compound  symmetry  case  method  remark  result
Mg4SSe3  Pm-3m  ε_[001] = -0.5%, uniaxial  r2SCAN  -  total energy per atom referenced to zero strain 0.191 meV per atom; applied uniaxial stress (σ > 0 for tension) -0.583 GPa
Mg2Sn2P3As  C2  biaxially strained by +2.25% in the (001) plane, cell otherwise fixed  PBEsol  -  total energy per atom referenced to zero strain 10.14 meV per atom; mean in-plane stress σ_∥ (positive = tensile) 2.713 GPa
Tl2HgSiSe4  I-42m  biaxially strained by +3% in the (100) plane, cell otherwise fixed  PET-OMat-S (machine-learned potential)  -  total energy per atom referenced to zero strain 9.192 meV per atom; mean in-plane stress σ_∥ (positive = tensile) 1.584 GPa
Ga2SeS  R3m  ε_[1-100] = -1%, uniaxial  rVV10  -  total energy per atom referenced to zero strain 0.645 meV per atom; applied uniaxial stress (σ > 0 for tension) -0.864 GPa
wurtzite BP  P63mc  -1.2% uniaxial strain along [0001]  SOGGA11  -  total energy per atom referenced to zero strain 2.529 meV per atom; applied uniaxial stress (σ > 0 for tension) -5.769 GPa
magnesium tin nitride  I-42d  ε_[100] = -1%, uniaxial  PBEsol  -  total energy per atom referenced to zero strain 0.394 meV per atom; applied uniaxial stress (σ > 0 for tension) -0.808 GPa
MoPt2-type VPt2  Immm  under biaxial strain of +2% in the (001) plane  PET-MAD-S 1.6 (machine-learned potential)  -  total energy per atom referenced to zero strain 12.60 meV per atom; mean in-plane stress σ_∥ (positive = tensile) 6.898 GPa
In2S  Cmcm  -3% biaxial strain in the (001) plane  r2SCAN  doubtful  total energy per atom referenced to zero strain 20.27 meV per atom
Ru2CuPtO8  Immm  biaxially strained by -1.5% in the (100) plane, cell otherwise fixed  PET-OMat-S (machine-learned potential)  -  total energy per atom referenced to zero strain 6.693 meV per atom; mean in-plane stress σ_∥ (positive = tensile) -6.924 GPa
hafnium dioxide  P4_2/nmc  biaxially strained by +3% in the (110) plane, cell otherwise fixed  PET-OMAD-S (machine-learned potential)  -  total energy per atom referenced to zero strain 25.06 meV per atom; mean in-plane stress σ_∥ (positive = tensile) 11.45 GPa
chalcopyrite zinc tin antimonide  -  under biaxial strain of +0.75% in the (110) plane  r2SCAN+SOC  -  total energy per atom referenced to zero strain 1.030 meV per atom; mean in-plane stress σ_∥ (positive = tensile) 0.706 GPa
Ta5Rh  P4/mmm  -2% biaxial strain in the (001) plane  SCAN+rVV10  doubtful  total energy per atom referenced to zero strain 15.25 meV per atom
indium(II) sulfide  R-3m  shear strain of +3% between the [11-20] and [0001] directions  SevenNet-0+D3(BJ) (machine-learned potential)  -  total energy per atom referenced to zero strain 0.611 meV per atom; stress in shear 0.247 GPa
carborundum  P-6m2  ε_[0001] = -1%, uniaxial  rev-vdW-DF2  -  total energy per atom referenced to zero strain 0.209 meV per atom; applied uniaxial stress (σ > 0 for tension) -0.337 GPa
CsZnTlF4  I4mm  +3% [001] uniaxial strain, lateral dimensions fixed  r2SCAN  -  total energy per atom referenced to zero strain 1.956 meV per atom; applied uniaxial stress (σ > 0 for tension) 1.073 GPa
TiSnO4  I-4m2  under biaxial strain of +4.5% in the (001) plane  mBEEF  -  total energy per atom referenced to zero strain 39.19 meV per atom; mean in-plane stress σ_∥ (positive = tensile) 11.00 GPa